Simulation summary

clean monoclinic ZrO$_2$($\bar{1}$11) surface, surface O atom (bonded to 2 Zr, and to Mo of the adsorbate; 0.1 Å above the adsorbate-free surface's top heavy atom) beside intact adsorbed MoOCl4, surface coverage 0.75 nm⁻² / PBEsol ΔSCF on r2SCAN+rVV10 geometries (remark: its lab check passed, but had no case like this; partly dissociated, with a bond stretched by over 18%) / core-level O 1s binding energy (from the vacuum level of the adsorbate-free surface, calibrated to one measured line) 536.12 eV / core-level O 1s binding-energy shift (relative to the substrate's own line) 0.78 eV
fluorinated wurtzite ZnO(10-10), with 11.9 F per nm², surface O atom (bonded to 4 Zn; 1.6 Å below the adsorbate-free surface's top heavy atom) beside intact adsorbed EtSH, coverage 0.75 per nm² / PBEsol ΔSCF on r2SCAN+rVV10 geometries (remark: its lab check passed, but had no case like this; the surface is metastable, as it has a lower form; a bond of the surface opens) / core-level O 1s binding energy (from the vacuum level of the adsorbate-free surface, calibrated to one measured line) 537.30 eV / core-level O 1s binding-energy shift (relative to the substrate's own line) 0.11 eV
hydroxylated monoclinic HfO2(001), with 7.6 bridging OH per nm², O atom (in C7H12HfNO; bonded to H and Hf, and to Hf of the surface) of the adsorbed product of the step O-Hf(C5H5)(NMe2)2* + H2O → O-Hf(C5H5)(NMe2)(OH)* + HNMe2 (earlier: HfCp(NMe2)3 binds at O-H and loses NMe2 as HNMe2), coverage 0.95 per nm² / r2SCAN ΔSCF on r2SCAN+rVV10 geometries (remark: its lab check passed, but had no case like this; the product may have lower forms) / core-level O 1s binding energy (from the vacuum level of the adsorbate-free surface, calibrated to one measured line) 536.83 eV / core-level O 1s binding-energy shift (relative to the substrate's own line) 1.53 eV / initial-state part of the O 1s shift (relative to the substrate's own line) 0.54 eV / final-state (screening) part of the O 1s shift (relative to the substrate's own line) 0.99 eV
O(2×1)/Mo(110) with threefold-hollow adsorption at θ_O = 0.5, O atom (in C9H21O3Ti; bonded to C and Ti, and to Mo of the surface) of reacted Ti(OiPr)4 (split into C9H21O3Ti (on Mo and O) and C3H7O (on Mo)), surface coverage 0.55 nm⁻² / r2SCAN ΔSCF on r2SCAN+rVV10 geometries (remark: its lab check passed, but had no case like this; other products may be lower) / core-level O 1s binding energy (from the Fermi level, calibrated to one measured line) 531.19 eV
α-cristobalite SiO2(101) with 4.9 single silanols per nm², O atom (in C5H7CuO2; bonded to C and Cu; one of 2 alike) of the adsorbed product of the step O-H* + Cu(acac)2 → O-Cu(acac)* + Hacac, coverage 0.61 per nm² / r2SCAN ΔSCF on r2SCAN+rVV10 geometries (remark: its lab check passed, but had no case like this; the product may have lower forms) / core-level O 1s binding energy (from the vacuum level of the adsorbate-free surface, calibrated to one measured line) 537.93 eV / core-level O 1s binding-energy shift (relative to the substrate's own line) -0.04 eV / initial-state part of the O 1s shift (relative to the substrate's own line) 0.81 eV / final-state (screening) part of the O 1s shift (relative to the substrate's own line) -0.85 eV
bare Si0.5Ge0.5(100), with buckled dimers (p(2×2)), O atom (bonded to C, and to Si of the surface) of intact adsorbed HCOOH, coverage 0.82 per nm² / HSE06 ΔSCF on r2SCAN+rVV10 geometries (remark: one random arrangement of the alloy; less sure, as electrons probably drifted into a level that the hole pulls down) / core-level O 1s binding energy (from the vacuum level of the adsorbate-free surface, calibrated to one measured line) 538.78 eV
hydroxylated α-Al$_2$O$_3$(0001) (15.3 bridging OH/nm²), surface O atom (bonded to H and 2 Al, and to Al of the adsorbate; donating 2 H bonds to O; level with the adsorbate-free surface's top heavy atom; one of 3 alike) beside intact adsorbed AlI3, surface coverage 0.73 nm⁻² / PBEsol ΔSCF on r2SCAN+rVV10 geometries (remark: its lab check passed, but had no case like this) / core-level O 1s binding energy (from the vacuum level of the adsorbate-free surface, calibrated to one measured line) 536.26 eV / core-level O 1s binding-energy shift (relative to the substrate's own line) 1.91 eV
hydroxylated hexagonal La2O3(0001), with 10.0 OH per nm², surface O atom (bonded to 2 La, and to Zr of the adsorbate; 0.1 Å below the adsorbate-free surface's top heavy atom) beside the adsorbed product of the step O-H* + O-Zr(C5H5)(NMe2)2* → (O)2Zr(C5H5)(NMe2)* + HNMe2 (earlier: ZrCp(NMe2)3 binds at O-H and loses NMe2 as HNMe2), coverage 0.83 per nm² / r2SCAN ΔSCF on r2SCAN+rVV10 geometries (remark: its lab check passed, but had no case like this; one of several forms of this termination; the surface is metastable, as it has a lower form; the product may have lower forms; a little less sure, as it converged slowly) / core-level O 1s binding energy (from the vacuum level of the adsorbate-free surface, calibrated to one measured line) 532.44 eV
amorphous Al2O3 between Pt(111) electrodes, O atom (bonded to 5 Al at 1.97 to 2.13 Å; 4.7 Å into the amorphous Al2O3 from the electrode's outer plane) in a stack / LAK ΔSCF on r2SCAN geometries (remark: atoms' shifts narrowly missed their lab check; one small model of the interface; the oxide's binding energies are probably too high) / core-level O 1s binding energy (from the Fermi level, calibrated to one measured line) 530.84 eV
hydroxylated (001) face of anatase-phase TiO$_2$ bearing 4.7 terminal OH groups per square nanometer, surface O atom (bonded to H, and to C of the adsorbate; accepting an H bond from O, donating an H bond to O; 1.4 Å above the adsorbate-free surface's top heavy atom) beside reacted acetone (turned into C3H7O2 (with OH from the slab, on Ti)), surface coverage 0.78 nm⁻² / HSE06 ΔSCF on r2SCAN+rVV10 geometries (remark: the real surface's full reconstruction is left out; other products may be lower) / core-level O 1s binding energy (from the vacuum level of the adsorbate-free surface, calibrated to one measured line) 538.28 eV / core-level O 1s binding-energy shift (relative to the substrate's own line) 2.53 eV
Ru(0001) surface with a monolayer of hydrogen adsorbed at fcc hollow sites, O atom (in a molecule with no bond to the surface; bonded to C and Hf; O-C 1.39 Å, O-Hf 1.93 Å; one of 3 alike) of intact adsorbed Hf(OMe)4, surface coverage 0.99 nm⁻² / PBEsol ΔSCF on r2SCAN+rVV10 geometries (remark: its lab check passed, but had no case like this; the hole is probably overscreened in this small cell) / core-level O 1s binding energy (from the Fermi level, calibrated to one measured line) 531.12 eV
amorphous InGaZnO$_4$ bearing 6.9 OH groups per square nanometer, surface O atom (bonded to Zn and 2 Ga, and to Hf of the adsorbate; 0.6 Å below the adsorbate-free surface's top heavy atom) beside the adsorbed product of the step O-H* + O-Hf(NEtMe)3* → (O)2Hf(NEtMe)2* + HNEtMe (earlier: Hf(NEtMe)4 binds at O-H and loses NEtMe as HNEtMe), surface coverage 0.86 nm⁻² / r2SCAN ΔSCF on r2SCAN+rVV10 geometries (remark: its lab check passed, but had no case like this; one small patch, and a learned potential made the glass; the surface is metastable, as it has a lower form; the product may have lower forms) / core-level O 1s binding energy (from the vacuum level of the adsorbate-free surface, calibrated to one measured line) 535.53 eV / core-level O 1s binding-energy shift (relative to the substrate's own line) 0.98 eV / initial-state part of the O 1s shift (relative to the substrate's own line) 0.68 eV / final-state (screening) part of the O 1s shift (relative to the substrate's own line) 0.30 eV